First-principles data

Formula, System, Method, Remark, Result
amorphous phase of GeSe, "reaction Ge-Se + CH3OH → Ge-OCH3 + H-Se of one molecule with one Ge-Se bond, at one 2.42 Å bond picked as typical, with the attacked Ge bonded to 3 Se and 1 Ge, and the leaving Se to 2 Ge at an angle of 93° to the bond, in the product", r2SCAN+rVV10, a learned potential made the glass; other bonds change too, separation between the Ge under attack and the departing Se 3.65 Å; Ge–O_mol distance at the attacked Ge 1.82 Å; d(O_molecule–H_transferred) 4.10 Å; distance between the leaving-group selenium and the transferring hydrogen 1.49 Å
amorphous phase of GeSe₂, "reaction Ge-Se + HBr → Ge-Br + H-Se of one molecule with one Ge-Se bond, at one 2.39 Å bond picked for a low transition state, with the attacked Ge bonded to 4 Se, and the leaving Se to 2 Ge at an angle of 103° to the bond, in the product", r2SCAN+rVV10, a learned potential made the glass, separation between the Ge under attack and the departing Se 4.05 Å; Ge–Br_mol distance at the attacked Ge 2.36 Å; d(Br_molecule–H_transferred) 3.77 Å; distance between the leaving-group selenium and the transferring hydrogen 1.49 Å